When Cs2SrF4 (I4/mmm, no. 139) is calculated with SevenNet-l3i5 (machine-learned potential), the lowest optical phonon at the zone centre (negative if imaginary) is 28.61 cm⁻¹.